First-principles data

Task: estimate the r2SCAN ΔSCF result for a Ru atom (bonded to 9 Ru at 2.54 to 2.75 Å and 1 Hf at 2.69 Å; in the electrode's outer plane) in a stack of metal-insulator-metal structure with Ru(0001) electrodes and an amorphous HfO₂ dielectric (remark: atoms' shifts narrowly missed their lab check; one small model of the interface; the stack has a lower, rebuilt form).
Answer: Ru 3d BE shift vs. RuO₄(g) (solid from EF, gas from E_vac) -15.65 eV and Ru 3d binding energy shift relative to the average peak position in the electrode interior -0.51 eV

Q: What does r2SCAN ΔSCF on r2SCAN+rVV10 geometries give for an F atom (in HF, which has no bond to the surface; bonded to H) of reacted atomic F (turned into HF (with H from the slab, with no bond to the surface)) on Ru(0001) surface with a monolayer of hydrogen adsorbed at fcc hollow sites (adsorbate coverage of 0.99 per nm²) (remark: its lab check passed, but had no case like this; other products may be lower; a charge-transfer final state, so the main line may lie higher)?
A: The F 1s binding energy (referenced to the Fermi level, calibrated to one measured line) is 684.92 eV.

Q: What does HSE06 on r2SCAN+rVV10 geometries give for a freestanding HfO₂ membrane with (011) faces and 5 cation layers, derived from the centrosymmetric Pbcn polymorph (indices defined for lattice constants 4.9, 5.7, 5.2 Å, nothing adsorbed) (remark: not checked against measurements)?
A: The bulk energy of the parent phase with respect to monoclinic P21/c bulk is 65.5 meV per cation.

Task: estimate the r2SCAN+rVV10 result for MoO2Cl2 adsorbed on a full inhibitor layer of benzenethiol (bound by PhSH → C6H5* + S* + ½ H2; 2.0 per nm²) on clean Mo(110) (1.54 nm² surface unit cell) (remark: not checked against measurements).
Answer: molecular E_ads, negative for exothermic adsorption -2.18 eV

Q: What does scalar-relativistic r2SCAN give for an isolated pair of neutral He and Ar atoms (lowest electronic state found, classical scattering by the repulsive part of the potential, Ar striking He at rest, by laboratory energy) (remark: this method missed its lab check on noble gases' repulsion below 80 eV)?
A: The stopping cross section due to elastic nuclear collisions at 1098 eV is 232 eV Å², the stopping cross section due to elastic nuclear collisions at 3294 eV is 308 eV Å², the stopping cross section due to elastic nuclear collisions at 10981 eV is 346 eV Å² and the stopping cross section due to elastic nuclear collisions at 32942 eV is 301 eV Å².

Task: estimate the rev-vdW-DF2 result for a single O_Ir defect on a site 4.6 Å under the stepped (211) surface of Ir (relaxed O position: off-site).
Answer: height of O relative to the top atomic plane of the clean surface -3.62 Å, off-centre displacement of the oxygen atom 1.02 Å, O–Ir nearest-neighbour distance 2.02 Å, atoms-in-molecules (AIM) charge of oxygen -0.75 e and largest shift in a host atom's position 0.09 Å

Q: What does rev-vdW-DF2//r2SCAN+rVV10 give for the reaction O-H* + MoO2Cl2 → O-MoO2Cl* + HCl at a full inhibitor layer of bis(dimethylamino)dimethylsilane (bound by SiMe2(NMe2)2 + H* → SiC4H12N* + C2H7N; 1.8 per nm²), less one molecule per cell, on non-crystalline Al₂O₃ with 7.2 surface OH groups per square nanometer (1.11 nm² surface unit cell) (remark: not checked against measurements; one patch of a glass that a learned potential made; the slab has a lower form)?
A: The energy of the transition state with respect to the separated reactants is -0.59 eV, the surface reaction barrier starting from the adsorbed state is 0.65 eV, the reaction energy from the separated reactants to the adsorbed products is -1.14 eV and the reaction energy from the separated reactants to the separated products is -0.69 eV.

Task: estimate the transition-state theory on r2SCAN+rVV10 result for the reaction Ru(tmm)(CO)3 → Ru(tmm)(CO)2* + CO* (Ru(tmm)(CO)3 = tricarbonyl(trimethylenemethane)ruthenium) on bare Pt(111) (1.07 nm² cell, gas at 10 Pa) (remark: this method missed its lab check on sticking probabilities; its electronic state is in doubt; the adsorbed molecule has a nearly broken bond; the product can fall back, so it assumes a further step that takes 1 s).
Answer: log10(net TOF / s⁻¹) at 150 °C, without competing reactions 0.7, log10(net TOF / s⁻¹) at 250 °C, without competing reactions 0.9, log10(net TOF / s⁻¹) at 350 °C, without competing reactions 1.1 and log10(net TOF / s⁻¹) at 450 °C, without competing reactions 1.2

Q: What does LAK ΔSCF on r2SCAN geometries give for an O atom (bonded to 2 Si at 1.61 Å with an angle of 144°; 5.1 Å into the amorphous SiO2 from the electrode's outer plane) in a stack of metal-insulator-metal structure with Pt(111) electrodes and an amorphous SiO₂ dielectric (remark: atoms' shifts narrowly missed their lab check; one small model of the interface; the stack has a lower, rebuilt form; the oxide's binding energies are probably too high)?
A: The O 1s binding energy relative to the Fermi level, calibrated to one measured line is 532.38 eV.

Q: What does r²SCAN give for Si substituting for Al at the Σ11 (113)[1-10] symmetric tilt grain boundary in L12 Al3Sc (areal solute density 0.9 atoms/nm²) (remark: not checked against measurements)?
A: The E_seg at the most stable site vs. the same site type in bulk Al₃Sc (negative if bound) is -0.31 eV.

Q: What does r2SCAN+rVV10 give for the polar Pca2₁ phase of Hf₀.₅Zr₀.₅O₂ with 6.25 cat.% Ho and compensating vacancies on 1.56% of O sites (σ = 0, single SQS configuration, Hf₁₅Zr₁₅Ho₂O₆₃)?
A: The volume per cation site is 33.85 Å^3 and the mean displacement of the anions along the polar axis from the cubic fluorite positions is 0.273 Å.

Task: estimate the rev-vdW-DF2 result for H₂O on clean Cu(111) (1.14 intact molecules per nm²).
Answer: shortest adsorbate–surface O–Cu distance 2.28 Å